SnGa₅Rh₆ (No. 65) by DFT-r2SCAN -> resistivity–mean free path product along the worst axis 18.0 ×10⁻¹⁶ Ω m²
C₁₂H₁₄O₄S₃ (No. 2) by r2SCAN+SOC -> spin-splitting energy ΔE (VB) 0.00 meV, VB spin-splitting coefficient α 0.00 eV Å, conduction-band spin splitting 0.00 meV, conduction-band spin-splitting coefficient α 0.00 eV Å
Ir₃RhLa₂As₄ (No. 115) by DFT-r2SCAN -> La 5d orbital occupancy per atom 2.2, lanthanum 5d band centre (filled states only, Fermi level at zero) -2.94 eV, La 4f orbital occupancy per atom 0.2, lanthanum 4f band centre (filled states only, Fermi level at zero) -2.00 eV, Rh 4d orbital occupancy per atom 8.2, rhodium 4d band centre (filled states only, Fermi level at zero) -2.78 eV
Rh₂La₆O (No. 14) by DFT-r2SCAN -> μ0M 0.069 T, spin polarization at EF -5 %